Simulation summary

When an added Zn atom in a-Ti42Si8N50 (atom relaxed after insertion at the largest voids, unweighted mean over sites) is calculated with RPBE on r²SCAN geometries (remark: the same calculation in r2SCAN missed its lab check; a learned potential made the glass; the glass settled further at some sites; other atoms move most in some hops; some hops don't start from their lowest state; single hops understate the barrier to diffusion), the barrier of the easiest single hop is 1.78 eV and the solution energy at the easiest hop's saddle (against bulk Zn) is 2.56 eV. When an extra Pd atom in amorphous W4N (relaxed from the largest voids, mean over sites) is calculated with PBEsol on r²SCAN geometries (remark: the same calculation in r2SCAN missed its lab check; a learned potential made the glass; some hops end in hardly any well; single hops understate the barrier to diffusion), the barrier of the easiest single hop is 1.99 eV. When an added Sn atom in a-Ti35Al15N50 (atom relaxed after insertion at the largest voids, unweighted mean over sites) is calculated with RPBE on r²SCAN geometries (remark: the same calculation in r2SCAN missed its lab check; a learned potential made the glass; other atoms move most in some hops; single hops understate the barrier to diffusion), the barrier of the easiest single hop is 1.83 eV and the solution energy at the easiest hop's saddle (against bulk Sn) is 3.71 eV. We ran r2SCAN meta-GGA on an extra Pd atom in amorphous Ta75Si25 (relaxed from the largest voids, mean over sites) (remark: this method missed its lab check; a learned potential made the glass; single hops understate the barrier to diffusion) and found that its barrier of the easiest single hop is 0.81 eV and its solution energy at the easiest hop's saddle (against bulk Pd) is 1.47 eV.